| Compound | Symmetry | Case | Functional | Surface energy γ [J m⁻²] |
|---|---|---|---|---|
| Ag2Ba3Sn2(010) surface | C2/m, #12 | 9.9 Å thick layer | PBEsol | 0.6 |